DFT results

## Na$_{2}$GeMoN$_{4}$ (I$\bar{4}$), +1.6% strain along the [001] axis, no transverse cell relaxation
r²SCAN results
wavenumber of the lowest-lying optical phonon at the Brillouin zone centre (negative if imaginary): 126.5 1/cm
average ε$_{∞}$: 5.199
zero-frequency electronic refractive index (directional average): 2.280
refractive index difference n$_{e}$ − n$_{o}$: 0.042

## spinel CaIn$_{2}$S$_{4}$
DSH+SOC results
calculated bandgap: 3.28 eV
observed: optical gap = 2.03 eV (powder, direct, hydrothermal microspheres, UV-Vis DRS Tauc plot)

## MnCo$_{3}$ (R$\bar{3}$m)
r²SCAN results
formation enthalpy: 0.02 eV atom⁻¹

## rhombohedral Ca2CdWO6 (R3)
r2SCAN+D3(BJ)-ATM results
remark: doubtful
hole effective mass (harmonic mean over directions): 2.048 m0

## Fe2Co (P-3m1)
PET-OMat-S (machine-learned potential) results
wavenumber of the lowest-lying optical phonon at the Brillouin zone centre (negative if imaginary): 190.6 1/cm

## MgZnO$_{2}$ (I4$_{1}$/amd), same cell size and shape as MgNiO$_{2}$
MACE-MPA-0 (machine-learned potential) results
remark: without LO-TO splitting
highest phonon wavenumber at q = 0 (without LO–TO splitting): 498 1/cm

## CaZnPtGe2 (I-4m2)
GGA-PBEsol results
mass per unit volume: 8.111 g/cm³
mean nearest-neighbor separation: 2.627 Å
lattice parameter a: 4.151 Å
c-axis lattice parameter: 10.59 Å
mean Zn-site bond distance (CN = 4): 2.513 Å

## Hg$_{2}$STe (I$\bar{4}$2d)
GGA-PBEsol results
formation enthalpy: -0.15 eV atom⁻¹

## Co$_{2}$CuAl$_{3}$ (C2/m)
MACE-MPA-0 (machine-learned potential) results
Hill shear modulus: 82.61 GPa
aggregate Young's modulus Y (VRH): 213.1 GPa
ω$_{max}$(Γ) of the simulation cell: 349.1 1/cm
VRH Poisson's ratio: 0.289
longitudinal sound speed in the polycrystalline material: 6.797 km s⁻¹
polycrystalline shear wave velocity: 3.700 km s⁻¹

## LaZnAl (C2/m), same cell size and shape as LaNiAl
HSE results
calculated bandgap: 0.00 eV

## Sc2InN3 (P-3m1), -0.5% uniaxial strain along [0001]
PET-OMat-S (machine-learned potential) results
E$_{strained}$ − E$_{unstrained}$: 0.303 meV per atom
stress along the uniaxial loading direction (positive for tension): -1.576 GPa

## Hf$_{3}$InB (Pm$\bar{3}$m)
GGA-PBEsol results
formation enthalpy: -0.39 eV atom⁻¹

## BaAu$_{2}$InS$_{4}$ (I222)
GGA-PBEsol results
electronic DOS in a window of about ±0.2 eV centered on the Fermi energy: 0.299 states/eV per atom
Hill shear modulus: 13.20 GPa
aggregate Young's modulus Y (VRH): 36.06 GPa
VRH Poisson's ratio: 0.366
longitudinal sound speed in the polycrystalline material: 3.025 km s⁻¹
polycrystalline shear wave velocity: 1.389 km s⁻¹

## Y2O2Te (I4/mmm), at 2.5 GPa
WC results
calculated bandgap: 1.06 eV

## Cs$_{4}$BeP$_{2}$ (R$\bar{3}$m)
HSE results
remark: without LO-TO splitting
highest phonon wavenumber at q = 0 (without LO–TO splitting): 854 1/cm

## Co$_{3}$NiSi$_{8}$ (Pm$\bar{3}$m), biaxially strained by +4.5% in the (110) plane
GGA-PBEsol results
V/N: 13.1 Å³ per atom

## In$_{2}$S$_{3}$ (R$\bar{3}$c), applied [0001]–[1$\bar{1}$00] shear of +1.5%
PET-OMAD-S (machine-learned potential) results
E$_{strained}$ − E$_{unstrained}$: 0.302 meV per atom
shear stress: 0.297 GPa

## Zr$_{3}$NbGa$_{2}$N$_{2}$ (P3m1)
SevenNet-0 (machine-learned potential) results
V/N: 16.0 Å³ per atom

## In$_{2}$Al$_{2}$PAs$_{3}$ (P3m1)
r²SCAN results
formation enthalpy: -0.49 eV atom⁻¹

## Cd$_{2}$HgZnS$_{4}$ (P3m1)
r2SCAN+D3(BJ) results
m$_{e}$*: 0.13 m0

## PtNi$_{5}$ (Cmmm)
r²SCAN results
remark: without LO-TO splitting
highest phonon wavenumber at q = 0 (without LO–TO splitting): 273 1/cm

## HfAg$_{5}$ (P4/mmm)
rev-vdW-DF2 results
remark: doubtful: it includes the strain energy of another functional's geometry
formation enthalpy: 0.01 eV atom⁻¹

## chalcopyrite BeSnP$_{2}$
PET-OMAD-S (machine-learned potential) results
V/N: 19.5 Å³ per atom

## TiNi2 (Cmcm), +2% uniaxial strain along [010]
HSE results
V/N: 12.1 Å³ per atom